Calculated properties

4H-SiC (space group P63mc), Mg on C's site, 4H polytype, quasi-cubic (k) C site, charge +2, 2 unpaired electrons, Mg relaxed off the site, no free-carrier scattering, 1e20 defects/cm³, averaged over directions by r2SCAN + T-matrix and Boltzmann transport (remark: this method missed its lab check on dopants that give free carriers; the defect's scattering is probably a little low; leaves out scattering by the defect's spin or reorientation; may not be converged in the phonon mesh) => lattice thermal conductivity at 300 K with defect scattering from force-constant changes only 158 W/(m K)